Simulation summary

According to HSE06, tetragonal Ag2InF6 (space group P42/mnm) has a calculated band gap of 0.00 eV. At the HSE06 level, orthorhombic BaLaAuTe2S (space group Cmcm) shows a calculated band gap of 1.44 eV. At the HSE06 level, hexagonal Cs3TeSe (space group P-6) shows a calculated band gap of 1.98 eV. At the HSE06 level, monoclinic VO(H2PO2)2·H2O (space group C2/c) shows a calculated band gap of 4.29 eV. According to HSE06, triclinic C28H30N4O14S2 (space group P-1) has a calculated band gap of 4.23 eV. At the HSE06 level, rhombohedral ordered Cs0.125Rb0.5K0.375F (space group R-3m) shows a calculated band gap of 7.43 eV. According to HSE06, Ce2PuTaN5 (space group Cmc21) has a calculated band gap of 0.79 eV. At the HSE06 level, Tl2HfI2Cl4 (space group C2/m) shows a calculated band gap of 3.74 eV. At the HSE06 level, orthorhombic CsYCoS3 (space group Cmcm) shows a calculated band gap of 2.50 eV. According to r2SCAN+U+rVV10, Tl2MnCl6 (space group Fm-3m) has a calculated band gap of 0.85 eV. At the r2SCAN level, tetragonal SrPt2Al2 (space group P4/nmm) shows a calculated band gap of 0.00 eV. According to HSE06, monoclinic MgPuN2 (space group C2/m) has a calculated band gap of 1.90 eV.